DFT results

1. Si<sub>0.5</sub>Ge<sub>0.5</sub>(100) slab with one Si-bound OH and one Ge-bound H per dimer, alternating between the two sides of the row, F atom (bonded to Si of the surface) of reacted NF3 (split into F2N (on Ge) and F (on Si)), areal coverage of 0.82 per square nanometer: r2SCAN ΔSCF on r2SCAN+rVV10 geometries (remark: not checked against measurements; one random arrangement of the alloy; other products may be lower) F 1s XPS chemical shift referenced to the F atom bonded to N in the free NF<sub>3</sub> molecule -4.70 eV, initial-state contribution to the F 1s core-level shift relative to F bonded to N in gas-phase NF<sub>3</sub> -2.58 eV, core-hole screening part of the F 1s CLS relative to F bonded to N in an isolated NF<sub>3</sub> molecule -2.12 eV
2. hexagonal molybdenum ditelluride, interstitial H atom: HSE06 FWHM at 300 K of the luminescence from hole capture by a centre of charge 0 0.34 eV
3. CHCHCC(O)CH<sub>2</sub>CH<sub>2</sub>CC on Ir(100): RPBE//rev-vdW-DF2 (remark: the same calculation in rev-vdW-DF2 missed its lab check) formation energy taking CH<sub>4</sub>(g), H<sub>2</sub>O(g) and H<sub>2</sub>(g) as reference states 9.74 eV
4. outward diffusion of F at the Si-terminated ZrSi2(021) surface, axes c < a < b, 1.6 F atoms/nm², from its most stable site up to 2.58 Å deep to that on the surface: BEEF-vdW + harmonic transition-state theory on rescaled rev-vdW-DF2 geometries and vibrations (remark: not checked against measurements) log₁₀ k (T = 200 °C, k in s⁻¹) 9.4, log₁₀ k (T = 300 °C, k in s⁻¹) 10.0, log₁₀ k (T = 400 °C, k in s⁻¹) 10.4
5. non-crystalline In–Ga–Zn oxide with [In]:[Ga]:[Zn] = 1:2:1, O atom (bonded to 2 Ga and 1 Zn at 1.82 to 1.91 Å), defect-free, melt-quenched sample 8: r2SCAN (remark: such values missed their lab check; a learned potential made the glass) ¹⁷O QCC (C_Q) 5.98 MHz, EFG asymmetry parameter η 0.58
6. H adatom on free-standing monolayer WSi<sub>2</sub>N<sub>4</sub>: rev-vdW-DF2 equilibrium charge state at midgap -1 e
7. clean (100) surface of TiN, O atom (in OS; bonded to S, and to Ti of the surface) of reacted SOCl2 (split into OS (on Ti) and 2 × Cl (on Ti)), areal coverage of 0.86 per square nanometer: PBEsol ΔSCF on r2SCAN+rVV10 geometries (remark: its lab check passed, but had no case like this; other products may be lower) binding energy of the O 1s photoemission line (zero at the Fermi level, calibrated using one measured line) 530.67 eV
8. cubic indium oxide, As on the O site, total spin moment of 1 μB in the +4 charge state and 0 μB in the +3 charge state: HISS (remark: it has rearranged away from the named sites; one charge is never the lowest (negative U); such values missed their lab check) Franck–Condon relaxation energy in charge state +4 after a vertical transition from charge state +3 1.04 eV, S (q = +4, from the q = +3 geometry) 47, accepting-mode phonon energy ħΩ for charge state +4, along the +4/+3 configuration coordinate 18 meV, Franck–Condon relaxation energy in charge state +3 after a vertical transition from charge state +4 1.13 eV, S (q = +3, from the q = +4 geometry) 46, accepting-mode phonon energy ħΩ for charge state +3, along the +4/+3 configuration coordinate 21 meV
9. a-GaZnO (Ga:Zn = 1:1), O atom (bonded to 2 Ga and 1 Zn at 1.84 to 1.98 Å), defect-free, melt-quenched sample 8: r2SCAN (remark: such values missed their lab check; a learned potential made the glass) ¹⁷O QCC (C_Q) 5.75 MHz, EFG asymmetry parameter η 0.47
10. wurtzite GaN (space group P63mc), Ag on Ga's site, charge 0, spin 1, about Cs symmetry, nucleus: Ga with 4 N at 1.92 to 1.96 Å, 3.86 Å from the atom with the most spin, mean of 2 alike: DD-PBE0 on HSE06 geometries C<sub>Q</sub>(⁶⁹Ga) 5.60 MHz, spin-up minus spin-down electron count in the atom's Voronoi cell 0.003 electrons
11. amorphous Al2O3 with 7.2 F per nm², ligand transfer F* + Ga(CH3)3 → CH3* + GaF(CH3)2, which hands CH3 to a top Al atom (originally bonded to 2 O and 2 F), 1.11 nm² cell: transition-state theory on ωB97M-V//r2SCAN+rVV10 (remark: r2SCAN+rVV10 missed its lab check on barriers; a higher saddle may lie on the way; one patch of a glass that a learned potential made; the products lie above the transition state; the saddle may be that of another motion; the surface is metastable, as it has a lower form; this method's largest rise lies between other states) log10 of the first-order rate constant in s⁻¹ for reaction of the adsorbed reactant at 150 °C 11.3, log10 of the first-order rate constant in s⁻¹ for reaction of the adsorbed reactant at 250 °C 11.6, log10 of the first-order rate constant in s⁻¹ for reaction of the adsorbed reactant at 350 °C 11.8
12. β-Si3N4(0001) with 6.0 NH2 and 6.0 NH per nm², reaction N-H* + B2H6 → N-B2H5* + H2 (first ligand exchange), 1.50 nm² cell: ωB97M-V//r2SCAN+rVV10 (remark: r2SCAN+rVV10 missed its lab check on barriers; a higher saddle may lie on the way; other bonds change too; the saddle covers only a later part of the step; the saddle covers only part of the step) E<sub>b</sub>,rev referenced to the adsorbed products 1.72 eV
13. outward diffusion of F at the Si-terminated hexagonal MoSi2(10-11) surface, the most weakly bound atom of an adsorbed layer of 5.6 F atoms/nm² (4 per cell), with the others left on the surface, from its most stable site 2.15 to 4.3 Å deep to that up to 2.15 Å deep: rev-vdW-DF2 (remark: not checked against measurements; metastable, as a structure with a displaced host atom lies lower; the saddle leads to a state with a displaced host atom; not the effective barrier, as the route passes a lower minimum that would trap the atom) saddle-point energy relative to the initial site, ZPE not included 0.16 eV
14. unmodified silver (111), ordered monolayer of the alcohol C8H18O (R-OH → RO* + ½ H2, R = octyl), 3.97 molecules/nm², 2 per cell: rev-vdW-DF2 (remark: this kind of calculation missed its lab check) height of the monolayer's topmost atom above that of the uncoated surface, excluding hydrogen atoms 8.8 Å
15. bimolecular gas-phase abstraction step GeH<sub>3</sub> + TiF<sub>4</sub> → GeH<sub>3</sub>F + TiF<sub>3</sub>: ωB97X-D3(BJ) length of the first reactant's titanium–fluorine bond undergoing reaction 1.74 Å, Mayer bond index for the Ti-F bond that reacts in the first reactant 0.98, atomic charge of Ti in the first reactant from Hirshfeld population analysis 0.84 e
16. carbon (C) (space group No. 227), Sr substitutional, net charge: +1, unpaired electrons: 3, free-carrier scattering omitted: HSE06 (partly with r2SCAN force constants) + T-matrix and Boltzmann transport (remark: the same calculation in r2SCAN missed its lab check on dopants that give free carriers; leaves out scattering by the defect's spin or reorientation; from a small supercell, whose images affect the defect strongly) defect density required to reduce the lattice thermal conductivity by 10% at 300 K 1e+18 cm⁻³, defect density required to reduce the lattice thermal conductivity by 50% at 300 K 1.4e+19 cm⁻³
17. α-cristobalite SiO<sub>2</sub>(101) surface with 4.9 single silanol groups per nm², band of the Si-O stretch of OH bonded to Ru and Si (one mode per cell) at the reacting site after the step O-Ru(EtCp)* + N2H4 → O-Ru(NHNH2)* + EtCpH (earlier: Ru(EtCp)(dmpd) binds at O-H and loses dmpd as Hdmpd; dmpd = 2,4-dimethylpentadienyl), 1.6 nm² supercell: rev-vdW-DF2 (remark: such values missed their lab check in r2SCAN+rVV10; the product may have lower forms) harmonic vibrational wavenumber ν̃ 824 cm⁻¹
18. bilayer of GaSe-type Ga2SeTe (Te-Ga-Ga-Se from the bottom) on ZrSe2 in AbC BaaB stacking, stacking written from the bottom layer up, anion sites capitalized, lattice mismatch fully accommodated by strain: r2SCAN+rVV10 (remark: not checked against measurements; rough, as the gap is nearly or fully closed) computed band gap 0.04 eV
19. ScCp3 adsorbed on Sc/Si-terminated ScSi(010) (axes c < a < b): optB88-vdW//rev-vdW-DF2 (remark: the same calculation in rev-vdW-DF2 missed its lab check on binding energies; an adsorbate's ring lies on the surface, and has nearly left its metal) ΔG of adsorption at 200 °C and a pressure of 10 Pa, harmonic adsorbate model -0.76 eV, ΔG of adsorption at 300 °C and a pressure of 10 Pa, harmonic adsorbate model -0.47 eV, ΔG of adsorption at 400 °C and a pressure of 10 Pa, harmonic adsorbate model -0.18 eV
20. SiH<sub>2</sub>CH<sub>3</sub>/PtSi(011) (b < a < c setting, Si-terminated) with 6.3 Cl/nm² preadsorbed, 1.58 nm² surface supercell: rev-vdW-DF2 (remark: this method missed its lab check on clean surfaces; the surface itself rearranges) formation energy taking CH<sub>4</sub>(g), SiH<sub>4</sub>(g) and H<sub>2</sub>(g) as reference states 0.00 eV, weakening of adsorption relative to the clean surface (positive if weaker) 0.78 eV
21. beta-gallium oxide, complex formed by Zn on the Ga site and N on the O site, charge +2, spin 1, on the Ga site with 4 O at a mean 1.84 Å and the O site with 3 Ga at a mean 1.91 Å, about C1 symmetry, nucleus: Ga with 4 O at 1.78 to 2.05 Å, 2.77 Å from the atom with the most spin: HSE06 (remark: the ground state is unsure; the isotropic part lacks core polarization) isotropic hyperfine parameter a(⁶⁹Ga) 33.7 MHz, Ga-69 dipolar hyperfine constant A<sub>dip</sub> (A∥ = A<sub>iso</sub> + 2A_dip) 5.60 MHz
22. layered perovskite Sr<sub>5</sub>Ti<sub>4</sub>O<sub>13</sub> (Ruddlesden-Popper type) with Zr occupying 2 of the Ti sites in every 2 formula units, lowest arrangement found, stress-free, space group Cc, the ideal Ruddlesden-Popper cell's axes a ≤ b, single domain at 0 K and fixed strain: PBEsol (remark: the same calculation in r2SCAN+rVV10 missed its lab check; seems to include a switch that may be irreversible; the cell is polar, so this may be a frozen ferroelectric's response) differential permittivity along b averaged over fields from −1 to +1 MV/cm 189, ΔP<sub>b</sub> at 1 MV/cm (stiffer polarity) 11.92 μC/cm2, stored energy density ∫E dP from 0 to 1 MV/cm along b, on the stiffer side of the P–E curve 5.02 J/cm³, change in polarization on applying 1 MV/cm along the softer of the ±b directions 21.42 μC/cm2, ESD at 1 MV/cm along b (softer bias polarity) 6.31 J/cm³
23. palladium at the coincidence interface joining Ru(0001) to β-Si<sub>3</sub>N<sub>4</sub>(0001), area per solute 1.58 nm², supercell with 25:3 surface cells, rotation angle 30°, in-plane strains in Si<sub>3</sub>N<sub>4</sub> of 2.6% and 2.6%: r2SCAN (remark: this method missed its lab check; an idealized interface, with no sites tried inside the Si3N4; the fracture surfaces are metastable; includes a transfer of charge that parted faces wouldn't have) Δ(2γ_int) per solute atom in the Rice-Wang model, solute on the Si<sub>3</sub>N<sub>4</sub> fracture surface (negative = embrittling) 0.53 eV, solute-induced change in the work of separation per unit area, with the solute left on the Si<sub>3</sub>N<sub>4</sub> fracture surface 0.05 J/m^2
24. Al on In's site near the interface of amorphous Al2O3 on amorphous In3GaZn2O8, 0.1 Å into the amorphous Al2O3 from interface 1, at a site bonded to 5 O: HSE06 (remark: one site in one model) net spin polarization N↑ − N↓ in charge state 0 0.00 μB, d(Al–O), shortest bond of the Al atom, q = 0 1.815 Å, IAO atomic charge of Al for the defect in charge state 0 1.24 e